DFT results

## HfVSi2O7 [#5], Se replacing O (site 1 of 4), on 1 of 21 sublattice sites
r2SCAN+D3(BJ)-ATM results
energy of substitution: 5.66 eV

## Ag2Ga2SO3 [#5]
DFT-HSE06 results
theoretical density: 5.855 g/cm³
nearest-neighbor distance averaged over all atoms: 2.039 Å
unit-cell edge length a: 9.803 Å
unit cell dimension b: 5.136 Å
c: 5.592 Å
interaxial angle β in the conventional cell: 118.7 degrees

## (10-11) Co5Ge3 surface [#193], 3.7 Å thin film
DFT-PBEsol results
specific surface energy: 1.63 J m-2

## MgNiO3 [#148]
DFT-r2SCAN results
formation energy: -1.74 eV atom⁻¹

## VTiCN [R3m], neutral C interstitial, 32-atom cell
DFT-PBEsol results
N(E) within ~0.4 eV of EF: 0.427 states/eV per atom

## (001) HfTi4C2N3 surface [#12], 14.5 Å thin film
DFT-PBEsol results
workfunction: 3.84 eV

## Sc2AsPO8 [#38]
GAM results
Voigt–Reuss–Hill shear modulus: 53.13 GPa
Young's modulus E in the Hill approximation: 131.7 GPa
highest Γ-point phonon frequency of the simulation cell: 1074 1/cm
mixing energy relative to ScPO4 and ScAsO4 in the Cmcm structure: 7.601 meV atom⁻¹
ν_VRH: 0.239
longitudinal sound speed in the polycrystalline material: 6.651 km s⁻¹

## Hf5Fe4Cu [P4/mmm], (101) surface, 6.1 Å film
DFT-PBEsol results
specific surface energy: 2.76 J m-2

## (110) Ca3Ag2Zn surface [#123], 10.2 Å thin film
DFT-HSE06 results
N(E) within ~0.2 eV of EF: 0.651 states/eV per atom

## YNiSiN [P4/nmm], (100) surface, 9.0 Å film
mBEEF results
N(E) within ~0.2 eV of EF: 0.561 states/eV per atom

## MgZn5O6 [P-4m2], Ga substituting for Zn (site 1 of 3), 1 in 20
DFT-r2SCAN results
unit-cell edge length a: 3.234 Å
c: 13.61 Å
average distance from the dopant site to its 4 nearest neighbors: 1.880 Å
relative change in mean atomic volume: 0.535 %

## FeCo3Pd2 [P3m1], (11-20) surface, 6.5 Å film
DFT-r2SCAN results
magnetic moment per atom: 1.59 μB per atom

## CsCl-type IrAl
vdW-DF3-opt2 results
N(E) within ~0.4 eV of EF: 0.399 states/eV per atom

## ZrNbVN [#99]
MS-PBEl results
N(E) within ~0.4 eV of EF: 0.806 states/eV per atom

## YScAlIn3Te6 [#5]
PET-OMAD-S (machine-learned potential) results
volume per atom: 29.6 A^3/atom

## (110) PdNiCu surface [#107], 9.4 Å thin film
DFT-r2SCAN results
N(E) within ~0.2 eV of EF: 0.915 states/eV per atom
electron spin polarization in an energy window around EF: -67.05 %
largest atomic spin magnetic moment: 1.063 μ_B